Simulation summary

tetragonal Mo2Co (I4/mcm, tetragonal)
functional: SevenNet-0 (machine-learned potential)
remark: without LO-TO splitting
highest zone-center phonon frequency: 255 cm⁻¹